With r²SCAN, we obtain for SnNi₂Ca in P6₃/mmc, No. 194 a formation energy of -0.33 eV/atom.
With r2SCANh, we obtain for NbTi₁₂Li₇O₃₀ in R3, No. 146 a formation energy of -3.12 eV/atom.
Calculations on ordered Mg₀.₇₅Cd₀.₂₅Te in P-4m2, No. 115 with r2SCAN+rVV10 yield a cell volume per atom of 33.7 Å³/atom.
With strained cells' levels (r2SCAN, without spin-orbit coupling), we obtain for ZnGa2GeN4 in I-42m a deformation potential Ξ of the conduction band of 6.6 eV.
With r2SCAN+rVV10, we obtain for B-Ta₂O₅ an incompressibility of 142 GPa.
Calculations on the (11-1) surface of BaGdCl5 in C2/c with r²SCAN (remark: perhaps lowered by a distortion) yield a surface formation energy of 0.25 J/m².
With a fit to the RPA's screening (on r2SCAN's bands), we obtain for Al₄CdAs₄S in R3m, No. 160 a screening parameter of 1.18 Å⁻¹.
Calculations on PtSmGe₂ in Immm, No. 71 with r²SCAN yield a median-to-maximum ratio of the plasma frequencies along the three principal axes of 0.86, a total solar absorptance of a smooth, flat surface of 49 %, a luminous transmittance in daylight (10 nm film) of 25 %, a localised surface plasmon Q factor (−ε_1/ε_2) for 633 nm light of 0.00, a 633 nm reflectivity of 49 % and a reflectivity difference ΔR between polarisations at λ = 633 nm of 12 points.